Simulation summary

When diffusion of the interstitial O along the Σ9 (221)[1-10] symmetric tilt grain boundary in CsCl-type NiAl is calculated with r2SCAN meta-GGA (remark: not checked against measurements), the defect segregation energy with respect to bulk NiAl (negative = bound) is -2.00 eV.